| formula | symmetry | case | theory | remark | result |
|---|---|---|---|---|---|
| MgHg$_2$Zn$_2$Se$_5$ | I$\bar{4}$m2 | - | HSE06 | - | calculated largest energy gap near the Fermi level 1.342 eV; calculated ε(lowest unoccupied) − ε(highest occupied) 1.342 eV |
| Hg$_2$Zn$_4$S$_5$Se | P3m1 | substitutional indium impurity at the mercury site (site 1 of 2), 1-in-6 replacement | HSE06 | doubtful: the k-mesh, or the interpolation on it, may be too coarse | calculated largest energy gap near the Fermi level 1.038 eV |
| ordered Cd$_{0.125}$Zn$_{0.875}$Te | P3m1 | substitutional indium impurity at the zinc site (site 5 of 7), 1-in-21 replacement | LDA | - | calculated largest energy gap near the Fermi level 0.619 eV; calculated ε(lowest unoccupied) − ε(highest occupied) 0.000 eV |
| LiCa$_2$NTe | P4/mmm | neutral interstitial copper atom, supercell of 30 atoms | LDA | - | calculated largest energy gap near the Fermi level 0.443 eV; calculated ε(lowest unoccupied) − ε(highest occupied) 0.000 eV |